Computed values

| formula | space group | case | theory | remark | result | measured |
|---|---|---|---|---|---|---|
| Li$_9$Si$_4$ | P6$_3$/mmc | - | PET-OMat-S (machine-learned potential) | - | heat of formation -0.25 eV per atom | - |
| (010)-oriented Mo$_3$N$_4$Ta surface | C2/m | t$_{film}$ = 7.2 Å | DFT-PBEsol | - | surface energy γ 2.76 J m⁻² | - |
| CaCdNi5Zn5 | P3m1 | - | DFT-PBEsol | - | calculated bandgap 0.00 eV | - |
| tungsten(IV) sulfide (WS$_2$) | - | neutral vacant tungsten site in a sheet, 36-atom host supercell | hybrid DFT (HSE06) | - | ionization potential (IP) 6.02 eV | - |
| C$_4$NbTaW$_2$ | P3m1 | substitutional antimony impurity at the niobium site, 1 of 4 replaced | AM05 | - | mean density of states in a window of roughly ±0.4 eV centred on E$_F$ 0.391 states/eV per atom | - |
| anti-PbCl2-type dicesium selenide | - | neutral hydrogen at an interstitial site, 24-atom host supercell | PBE+D3(BJ) | - | calculated largest E$_g$ near the Fermi energy 1.141 eV; calculated HOMO-LUMO energy gap ΔE$_{HL}$ 0.532 eV | - |
| 1T-platinum disulphide | - | two-dimensional crystal, 2 monolayers | DFT (LDA) | - | ionization potential (IP) 5.83 eV | - |
| CN$_2$Zr$_3$ | Immm | - | PET-OMat-S (machine-learned potential) | - | K$_0$ 233 GPa | - |
| NiSi$_2$Ti | Pmn2$_1$ | - | DFT-PBEsol | - | mean density of states in a window of roughly ±0.2 eV centred on E$_F$ 0.346 states/eV per atom | - |
| N$_3$Nb$_2$Ta | R32 | - | DFT-PBE | - | lattice parameter a 5.123 angstrom; unit-cell edge length c 8.664 angstrom; density 10.34 g/cm^3; average nearest-neighbor distance 2.231 angstrom; shortest interatomic distance d$_{min}$ 2.230 angstrom | - |
| Al2PAs | Pm | S substituting for P (site 1 of 3), 16.7% S | DFT-PBE | doubtful | total spin magnetic moment of the cell 0.354 μ_B; maximum atom-resolved spin moment 0.013 μ_B | - |
| (11$\bar{2}$0)-oriented CuNb surface | P6$_3$/mmc | t$_{film}$ = 6.0 Å | DFT-PBE | - | mean density of states in a window of roughly ±0.2 eV centred on E$_F$ 1.045 states/eV per atom | - |
| Ge$_2$PbSiSn$_4$ | Pm | - | DFT (r2SCAN) | - | volume 30.6 Å³/atom | - |
| BeCo | Pm-3m | - | DFT-PBEsol | - | lattice parameter a 2.565 angstrom; density 6.688 g/cm^3; average nearest-neighbor distance 2.221 angstrom; mean separation ⟨d⟩ between beryllium and its 8 closest neighbors 2.221 angstrom | a = 2.611 Å (CsCl type (B2)), density 6.307 g/cm³ (X-ray density) |
| MgSe$_2$Zn | P3m1 | neutral vacant selenium site (next to 3 Mg and 1 Zn), supercell size: 36 atoms, reference: pure elements | DFT-PBE | - | formation energy E$_f$ 3.57 eV | - |
| Cr2F3Cl3 | - | Co substituting for Cr in a sheet, 25% Co | DFT-PBEsol | doubtful: the result may owe much to the strain of another method's geometry | E$_{vac}$ − E$_{CBM}$ 5.92 eV | - |